Within r2SCAN, a neutral Li interstitial in BaSrGa4O8 (P-31m) (42-atom cell) is found to have a maximum displacement of a host atom from its unrelaxed position of 0.412 Å.